Calculated properties

[optB86b-vdW] HfZrV₆Ge₄ (Amm2, #38), in the HfZrTi₆Ge₄ lattice: density of states within about 0.4 eV of the Fermi energy = 0.708 states/eV per atom
[HSE06 hybrid DFT] Sn5Ge10Pb (P3m1), +2% biaxial strain in the (0001) plane: density of states within about 0.4 eV of the Fermi energy = 0.059 states/eV per atom
[TM] V₅B₆ (Cmmm, #65), under biaxial strain of +1.2% in the (001) plane: density of states within about 0.4 eV of the Fermi energy = 0.382 states/eV per atom
[vdW-DF] C₂₄H₁₂Cl₄N₄O₂S₈ (P1̄, #2), at 0.5 GPa: density of states within about 0.4 eV of the Fermi energy = 0.080 states/eV per atom
[r2SCAN meta-GGA] MnAl12 (Im-3), +1.5% uniaxial strain along [111], other dimensions held: density of states within about 0.4 eV of the Fermi energy = 0.276 states/eV per atom, strain-induced change in total energy = 2.226 meV per atom, σ_uniaxial (tensile > 0) = 2.957 GPa
[HSE06 hybrid DFT] Pd6Au5In (P2/m), on the lattice of Pd6Au5Ag: density of states within about 0.4 eV of the Fermi energy = 0.335 states/eV per atom
[DFT (PBEsol)] ZrBi₂ (Pnma, #62): density of states within about 0.4 eV of the Fermi energy = 0.377 states/eV per atom
[DFT (PBEsol)] Rh₆CuNiAl₄ (I4/mmm, #139), +2.4% (001) biaxial strain, out-of-plane dimension fixed: density of states within about 0.4 eV of the Fermi energy = 0.733 states/eV per atom, spin polarization ratio near the Fermi energy = -24.33 %, maximum atom-resolved spin moment = 0.826 μB, mean in-plane stress σ∥ (positive = tensile) = 10.16 GPa
[HSE06 hybrid DFT] Ti₄CoCu₈Al₃ (P4/mmm, #123) (remark: doubtful: the cell isn't fully relaxed): density of states within about 0.4 eV of the Fermi energy = 0.406 states/eV per atom, spin polarization ratio near the Fermi energy = 6.95 %, maximum atom-resolved spin moment = 2.358 μB
[r2SCAN meta-GGA] AgNi₈In₃ (R3m, #160), +1.5% (101̄0) biaxial strain, out-of-plane dimension fixed: density of states within about 0.4 eV of the Fermi energy = 1.086 states/eV per atom, strain-induced change in total energy = 5.911 meV per atom, mean in-plane stress σ∥ (positive = tensile) = 4.641 GPa
[AM05] CrMnSb2O8 (Cmmm), +0.75% shear strain between [010] and [100]: density of states within about 0.4 eV of the Fermi energy = 0.229 states/eV per atom, spin polarization ratio near the Fermi energy = 64.63 %, maximum atom-resolved spin moment = 3.492 μB
[DFT-LDA] W₅Se₈Te₂ (P3m1, #156): density of states within about 0.4 eV of the Fermi energy = 0.445 states/eV per atom